Calculated properties

Q: What does WC give for KCNS in Pbcm?
A: The calculated largest spacing between adjacent energy levels near the Fermi level is 4.065 eV and the calculated occupied-unoccupied gap is 4.065 eV.

Task: estimate the GGA-PBE result for a neutral H interstitial in TiMn2B6 in R-3m (36-atom cell).
Answer: density of states within about 0.4 eV of the Fermi energy 0.442 states/eV per atom, spin polarisation in the vicinity of the Fermi level 1.52 %, net magnetic moment of the simulation cell (spin only) 14.54 Bohr magnetons and maximum site-projected spin moment 1.895 Bohr magnetons